{"compound": "low-density non-crystalline InGaZnO4 (mass density 5.53 g/cm³)", "system": "O atom (bonded to 2 Ga and 1 Zn; 2.92 Å from the defect) at an O vacancy holding two H (charge +2; as one H on metal and a hydroxyl; the missing O was bonded to 2 In and 1 Zn; nearest metals In at 2.1 Å, In at 2.1 Å, Zn at 2.6 Å, Zn at 3.6 Å and Zn at 3.6 Å)", "method": "r2SCAN meta-GGA", "remark": "such values missed their lab check; a learned potential made the glass", "C_Q (e²qQ/h) of ¹⁷O [MHz]": 5.06, "EFG asymmetry parameter η": 0.31}